DFT results

When In incorporated on the Au sublattice (14-fold site) in Ca3Au4Sn in R-3m, rhombohedral (on 1 of 16 sublattice sites) is calculated with DFT (LDA), the electronic density of states near the Fermi level (within about 0.4 eV) is 0.408 states/eV per atom.
We ran optB88-vdW on 6R-tantalum(IV) sulfide and found that its electronic density of states near the Fermi level (within about 0.4 eV) is 0.536 states/eV per atom.
We ran MACE-MPA-0 (machine-learned potential) on the HfNbCoSi2(010) surface in C2/m, monoclinic (t_film = 7.6 Å) and found that its specific surface energy is 2.28 J/m².
When Ba2ZnIn in I4/mmm, tetragonal is calculated with DFT-PBEsol, the single-crystal elastic constant C33 is 40.17 GPa, the single-crystal elastic constant C44 is 21.85 GPa, the Hill-averaged Poisson ratio is 0.236, the polycrystalline longitudinal elastic wave velocity v_l is 2.940 km s⁻¹, the aggregate shear-wave velocity V_S is 1.728 km s⁻¹ and the Debye temperature from elastic wave velocities is 175.4 K.
We ran MGGAC on a (100) thin film of Ta5Ga3 (about 10 Å thick, with indium in place of the outermost gallium) and found that its work function φ is 4.41 eV.
We ran DFT-PBEsol on the TlMnSbI6(11-20) surface in P312, trigonal (t_film = 11.3 Å) and found that its electron affinity χ is 4.24 eV.
When a neutral As vacancy in Cs2K2HgAs2 in R-3m, rhombohedral (28 atoms per supercell) is calculated with BLYP (remark: doubtful), the total spin moment m_s of the cell is 0.000 Bohr magnetons and the maximum site-projected spin moment is 0.000 Bohr magnetons.
We ran DFT (r2SCAN) on the YbPb(101) surface in P4/mmm, tetragonal (t_film = 5.5 Å) and found that its work function φ is 3.42 eV.
We ran rVV10 on Ti2Sn3SSe9 in P1, triclinic and found that its cell parameter a is 3.762 Å, its cell parameter along the b axis is 7.079 Å and its lattice parameter c is 14.74 Å.
When the (111) surface of Ni8N in Fm-3m (16.4 Å film) is calculated with HISS, the maximum site-projected spin moment is 0.968 Bohr magnetons.
When Mg substituting for Ag (site 4 of 5) in Ag5CuAl4 in Pm (1 in 20) is calculated with optPBE-vdW, the electronic density of states near the Fermi level (within about 0.4 eV) is 0.263 states/eV per atom.
When the (110) surface of CoTe2 in C2/m (10.0 Å film) is calculated with SevenNet-0 (machine-learned potential), the specific surface energy is 0.55 J/m².
When Sn substituting for Nb (site 2 of 3) in TiNb7 in I4/mmm (1 in 28) is calculated with DFT (r2SCAN), the electronic density of states near the Fermi level (within about 0.4 eV) is 1.294 states/eV per atom.
When a neutral Ru-on-Al antisite in TiNb2Ru4Al in R-3m (32-atom cell, from the pure elements) is calculated with PET-MAD-S 1.6 (machine-learned potential), the formation energy E_f is 2.63 eV.
We ran r²SCAN+rVV10 on Mn2GeI6 in P-31m, trigonal (remark: not the ground state) and found that its m_h* (harmonic average over directions) is 1.305 m₀ and its maximum site-projected spin moment is 4.631 Bohr magnetons.
We ran hybrid DFT (HSE06) on the (0001) surface of WNi3 in P63/mmc (8.4 Å film) and found that its electronic density of states near the Fermi level (within about 0.2 eV) is 0.347 states/eV per atom.
When Y3ScTe8 in C2 is calculated with DFT (LDA), the electronic density of states near the Fermi level (within about 0.4 eV) is 0.406 states/eV per atom.
We ran DFT (r2SCAN) on Nb2VIr5 in Amm2, orthorhombic and found that its V/N is 14.9 Å^3/atom.
We ran MACE-MPA-0+D3(BJ) (machine-learned potential) on ordered Ca2Al1.5Ga0.5O5 in Cm, monoclinic and found that its V/N is 11.5 Å^3/atom.
When the ordered In0.5Al0.5P0.5Sb0.5(11-20) surface in R3m, rhombohedral (t_film = 10.5 Å) is calculated with hybrid DFT (HSE06), the E_vac − E_VBM is 5.04 eV.
When Bi substituting for Te (site 5 of 7) in Be3Zn4Te7 in R3m (3.57% Bi) is calculated with MS1 (remark: doubtful: the moment doesn't fit the electron count, so bands are partly filled on this k-mesh), the total spin moment m_s of the cell is 0.555 Bohr magnetons and the maximum site-projected spin moment is 0.112 Bohr magnetons.
When the Ta3V(110) surface in Fm-3m, cubic (t_film = 9.1 Å) is calculated with MVS, the work function φ is 5.00 eV.
We ran DFT-PBEsol on the LaIr2PdAl4(10-10) surface in R-3m, rhombohedral (t_film = 3.7 Å) and found that its specific surface energy is 1.76 J/m².
We ran r²SCAN+SOC on Se incorporated on the Te sublattice in Pd2BiTe3 in P-3m1, trigonal (on 1 of 18 sublattice sites) (remark: doubtful: it includes the strain energy of another functional's geometry) and found that its substitution energy E_sub is 0.06 eV.